At the r2SCAN+D4 level, MoTe$_2$O$_7$ [Pmn2$_1$] shows a magnetic moment per atom of 0.00 Bohr magnetons per atom.

According to r2SCAN+rVV10, BPS$_4$ [I222] has a magnetic moment per atom of 0.00 Bohr magnetons per atom.

At the r²SCAN level, MgCd$_2$TeO$_6$ [P2$_1$/c] shows a magnetic moment per atom of 0.00 Bohr magnetons per atom.

At the r2SCAN+rVV10 level, Sr$_3$Pb$_4$Te$_7$ [R3] shows a magnetic moment per atom of 0.00 Bohr magnetons per atom.

According to r²SCAN, PoTe [Fm$\bar{3}$m] has a magnetic moment per atom of 0.00 Bohr magnetons per atom.

According to r2SCAN+rVV10, TlHf2N3 [P-3m1] has a magnetic moment per atom of 0.00 Bohr magnetons per atom.

At the r²SCAN level, ZrW2O8 [P-3m1] shows a magnetic moment per atom of 0.00 Bohr magnetons per atom.

At the r²SCAN level, TlLaTeO$_6$ [P312] shows a magnetic moment per atom of 0.00 Bohr magnetons per atom.

According to r2SCAN+rVV10, SrCaN [R3m] has a magnetic moment per atom of 0.00 Bohr magnetons per atom.

According to r2SCAN+rVV10, HfNb$_2$Cd [Cmm2] has a magnetic moment per atom of 0.00 Bohr magnetons per atom.

According to r2SCAN+rVV10, wurtzite InP [P63mc] has a magnetic moment per atom of 0.00 Bohr magnetons per atom.

At the r2SCAN+rVV10 level, K2CuP [Cmcm] shows a magnetic moment per atom of 0.00 Bohr magnetons per atom.

According to r2SCAN+rVV10, Cs$_2$Pt [P4/nmm] has a magnetic moment per atom of 0.00 Bohr magnetons per atom.

At the r²SCAN level, PdPt$_4$PbGe [P4/mmm] shows a magnetic moment per atom of 0.00 Bohr magnetons per atom.

According to r2SCAN+rVV10, SrPtGa$_6$ [P4/mmm] has a magnetic moment per atom of 0.00 Bohr magnetons per atom.

At the r2SCAN+rVV10 level, Cu4SeS3 [R-3m] shows a magnetic moment per atom of 0.00 Bohr magnetons per atom.

According to r²SCAN, La$_5$Al [P$\bar{6}$2m] (remark: the magnetic order is undecided) has a magnetic moment per atom of 0.00 Bohr magnetons per atom.

According to r2SCAN+rVV10, Mo$_4$O$_{11}$I$_2$ [C2] has a magnetic moment per atom of 0.00 Bohr magnetons per atom.

According to r2SCAN+rVV10, Ac$_3$SnC [Pm$\bar{3}$m] has a magnetic moment per atom of 0.00 Bohr magnetons per atom.

At the r²SCAN level, AuSiAs [Pca21] shows a magnetic moment per atom of 0.00 Bohr magnetons per atom.

According to r²SCAN, Ti$_2$O$_3$S [C2] has a magnetic moment per atom of 0.00 Bohr magnetons per atom.

According to r²SCAN, KCu$_2$Si$_2$ [I4/mmm] has a magnetic moment per atom of 0.00 Bohr magnetons per atom.

At the r²SCAN level, ZnVO$_2$(PO$_4$) [P1] shows a magnetic moment per atom of 0.00 Bohr magnetons per atom.

At the r2SCAN+rVV10 level, BaPdTlBi [Cmcm] shows a magnetic moment per atom of 0.00 Bohr magnetons per atom.

At the r²SCAN level, LaIrAs [I4$_1$md] shows a magnetic moment per atom of 0.00 Bohr magnetons per atom.

At the r2SCAN+rVV10 level, LaIrSi$_2$ [Cmcm] shows a magnetic moment per atom of 0.00 Bohr magnetons per atom.

At the r²SCAN level, Na$_2$TlGe$_3$Cl$_9$ [P3c1] shows a magnetic moment per atom of 0.00 Bohr magnetons per atom.

At the r2SCAN+rVV10 level, InSe [R-3m] shows a magnetic moment per atom of 0.00 Bohr magnetons per atom.

According to r2SCAN+rVV10, Cs2Sn2IBr5 [P4/mbm] has a magnetic moment per atom of 0.00 Bohr magnetons per atom.

At the r²SCAN level, LaNi4Sn2 [I4/mcm] shows a magnetic moment per atom of 0.00 Bohr magnetons per atom.

According to r2SCAN+rVV10, SrLu$_2$Po$_4$ [P2/m] has a magnetic moment per atom of 0.00 Bohr magnetons per atom.

According to r2SCAN+rVV10, Sn$_2$IF$_3$ [Cmcm] has a magnetic moment per atom of 0.00 Bohr magnetons per atom.